Simulation summary

CeB6 (space group Pm-3m, #221) by GGA-PBE → ρ_calc 4.87 g/cc, energy above the convex hull of competing phases -54 meV atom⁻¹, cohesive energy 6.50 eV atom⁻¹, DOS at the Fermi level 0.81 per eV per atom [lab value: density 4.87 g/cm³ (cubic)]
GaNaTe2 (space group I4/mcm, #140) by HSEsol → theoretical lowest direct bandgap 1.00 eV, ρ_calc 5.19 g/cc
clinopyroxene TiNaSi2O6 by GGA-PBE → maximum local magnetic moment 0.65 Bohr magnetons, magnetization 0.10 T, FM stabilisation energy against the most favourable competing order 1 meV per magnetic atom
HfRaN2 (space group P4/nmm, #129) by DD-r²SCANH with spin-orbit coupling → bandgap difference (lowest direct − fundamental, DD-r2SCANH) 0.14 eV